DFT results

formula	case	functional	remark	isotropic component of the boron-11 hyperfine interaction [MHz]	axial part b of the boron-11 hyperfine tensor (where A∥ = a + 2b) [MHz]
h-BN	C_N–B_N complex, at the measured lattice, charge 0, spin 1/2, about C1 symmetry, nucleus: B with 2 N at 1.44 to 1.48 Å and 1 B at 1.76 Å, 1.76 Å from the atom with the most spin	HSE	in a test radical the isotropic part was over 25% off the all-electron value	37.0	9.30